First-principles data

We ran scalar-relativistic PBE0 on an isolated pair of neutral Si and Zn atoms (lowest electronic state found, head-on collision, by centre-of-mass energy) (remark: not checked against measurements) and found that its distance of closest approach (at 1000 eV) is 0.4663 Å and its distance of closest approach (at 3000 eV) is 0.3115 Å.
We ran scalar-relativistic LDA on an isolated pair of neutral Li and Kr atoms (lowest electronic state found, head-on collision, by centre-of-mass energy) (remark: not checked against measurements) and found that its distance of closest approach (at 1 eV) is 1.887 Å, its distance of closest approach (at 3 eV) is 1.625 Å, its distance of closest approach (at 10 eV) is 1.323 Å, its distance of closest approach (at 30 eV) is 1.027 Å, its distance of closest approach (at 100 eV) is 0.706 Å and its distance of closest approach (at 300 eV) is 0.4868 Å.
We ran scalar-relativistic MP2 on a pair of neutral Cl and Sn atoms in vacuum (lowest electronic state found, head-on collision, by centre-of-mass energy) (remark: not checked against measurements) and found that its distance of closest approach (at 1 eV) is 1.793 Å, its distance of closest approach (at 3 eV) is 1.726 Å, its distance of closest approach (at 10 eV) is 1.578 Å, its distance of closest approach (at 30 eV) is 1.367 Å, its distance of closest approach (at 100 eV) is 1.076 Å and its distance of closest approach (at 300 eV) is 0.819 Å.
When an isolated pair of neutral Li and Cd atoms (lowest electronic state found, head-on collision, by centre-of-mass energy) is calculated with scalar-relativistic MP2 (remark: not checked against measurements), the distance of closest approach (at 1000 eV) is 0.3279 Å and the distance of closest approach (at 3000 eV) is 0.1952 Å.
We ran scalar-relativistic Hartree-Fock on a pair of neutral Se and Xe atoms in vacuum (lowest electronic state found, head-on collision, by centre-of-mass energy) (remark: not checked against measurements) and found that its distance of closest approach (at 1000 eV) is 0.683 Å and its distance of closest approach (at 3000 eV) is 0.4788 Å.
We ran scalar-relativistic Hartree-Fock on a pair of neutral Cr and Zn atoms in vacuum (lowest electronic state found, head-on collision, by centre-of-mass energy) (remark: not checked against measurements) and found that its distance of closest approach (at 1 eV) is 2.267 Å, its distance of closest approach (at 3 eV) is 1.936 Å, its distance of closest approach (at 10 eV) is 1.579 Å, its distance of closest approach (at 30 eV) is 1.283 Å, its distance of closest approach (at 100 eV) is 0.985 Å and its distance of closest approach (at 300 eV) is 0.736 Å.
When a pair of neutral O and Ba atoms in vacuum (lowest electronic state found, head-on collision, by centre-of-mass energy) is calculated with scalar-relativistic r²SCAN (remark: not checked against measurements), the distance of closest approach (at 1 eV) is 1.419 Å, the distance of closest approach (at 3 eV) is 1.378 Å, the distance of closest approach (at 10 eV) is 1.278 Å, the distance of closest approach (at 30 eV) is 1.129 Å, the distance of closest approach (at 100 eV) is 0.923 Å and the distance of closest approach (at 300 eV) is 0.702 Å.
We ran scalar-relativistic MP2 on a pair of neutral Zr and Lu atoms in vacuum (lowest electronic state found, head-on collision, by centre-of-mass energy) (remark: not checked against measurements; far from CCSD(T), as second order isn't enough) and found that its distance of closest approach (at 10 eV) is 1.636 Å and its distance of closest approach (at 30 eV) is 1.420 Å.